compound; symmetry; theory; bulk modulus [GPa]
SrAu₂SnSe₄; I222, #23; r2SCAN+rVV10; 31
MgCdZn₂Se₄; I4̄2m, #121; r2SCAN+rVV10; 59
TiRuF6; R-3; r2SCAN+U; 23
ZrTi₄N; C2/c, #15; r2SCAN; 135
Ba₂Au₃Al; Pmm2, #25; r2SCAN; 48
Pd₄Pt₄Zn; I4/mmm, #139; r2SCAN; 216
Cu₃VO₆; Cmc2₁, #36; r2SCAN; 60
Ag₄SeS; P4mm, #99; r2SCAN; 25
Nd₄MnOSe₆; P6₃mc, #186; r2SCAN; 72
Pt₁₂In₃Ga; P4/mmm, #123; r2SCAN; 224
BaMn₂Sn₂; I4/mmm, #139; r2SCAN; 49
Ba2ScPd3As4; P-4m2; r2SCAN; 74